First-principles data

Crystal, Space group, Case, Functional, Remark, Result
"MAX-phase V₂GaC(0001) grown on orthorhombic ZnSiN₂(010), fit 2", -, -, r2SCAN+rVV10, this method failed a lab check: work of separation, ideal work of separation 3.40 J/m²
"face-centered cubic Pd(100) grown on hexagonal BeO(101̄0), fit 4", -, -, r2SCAN+rVV10, -, smallest cross-interface atomic separation 2.18 Å; dipole-induced potential shift at the interface 0.694 eV
B1 KF(100) grown on cubic CdSe(100), -, -, r2SCAN+rVV10, -, ideal work of separation 0.356 J/m²; smallest cross-interface atomic separation 2.30 Å; dipole-induced potential shift at the interface -1.58 eV
TiN/AlGaSb₂(110) Schottky junction, -, -, r2SCAN meta-GGA, -, interfacial energy γ 1.61 J/m²
Zr₂W₃Al, P6₃/mmc, -, r2SCAN meta-GGA, -, rigidity modulus 76 GPa; Young's modulus E 200 GPa
YHSe, P6₃/mmc, -, r2SCAN meta-GGA, -, volume 16.7 Å³ per atom
"cubic CdF₂(111) grown on cubic GaP(111)B, fit 2", -, -, r2SCAN+rVV10, -, ideal work of separation 0.824 J/m²; smallest cross-interface atomic separation 2.02 Å; dipole-induced potential shift at the interface -0.433 eV
Fm-3m Pt(100) on P4/mbm Mo3B2(100), -, -, r2SCAN+rVV10, -, ideal work of separation 5.43 J/m²; smallest cross-interface atomic separation 2.15 Å; contact potential difference Φ(Pt) − Φ(Mo₃B₂) 1.27 eV
film of a-Si₀.₈Al₀.₂O₁.₉ on 4H-SiC, -, -, dielectric-dependent PBE0, a learned potential made the glass, calculated insulator band gap 8.98 eV
eta-Ti₃N₂, -, partner: GaN(10-10), r2SCAN+rVV10 with HSE06's edges, -, "Schottky barrier EC − EF at the junction with GaN(101̄0) (r2SCAN+rVV10, HSE06-corrected band edges) 0.94 eV; hole Schottky barrier in contact with GaN(101̄0) from r2SCAN+rVV10 using HSE06 band edges 2.31 eV"
cubic CaSe(100) grown on cubic BaZrO₃(100), -, -, r2SCAN+rVV10, -, ideal work of separation 1.35 J/m²; smallest cross-interface atomic separation 2.71 Å; dipole-induced potential shift at the interface 0.866 eV
full-Heusler Co₂MnGe(110)/cubic BaZrO₃(110) interface, -, -, r2SCAN+rVV10 with HSE06 band edges, this method failed a lab check: a barrier's change between two metals on one substrate, n-type barrier height 0.924 eV; p-type barrier height 3.76 eV